Computed values

At the DFT (PBEsol) level, self-diffusion along the boundary of an hcp Ru (11-24)[1-100] symmetric tilt bicrystal (remark: the same calculation in r2SCAN missed its lab check) shows a formation energy of the Ru vacancy of 1.61 eV and a formation energy of the Ru self-interstitial of 1.41 eV.